crystal & symmetry & functional & E_form [eV/atom] \\
\hline
Zr2TcRu & Fm-3m & r2SCAN & -0.59 \\
Li2Ni2N & P4/mmm & r2SCAN & -0.27 \\